{"compound": "Mo(CO)6 adsorbed on Mo(321) precovered with 10.8 O per nm²", "system": "1.67 nm² cell", "method": "rev-vdW-DF2", "remark": "an adsorbed state may be short-lived", "largest Mo-C bond length inside the adsorbate [Å]": 2.07, "largest C-O bond length inside the adsorbate [Å]": 1.16}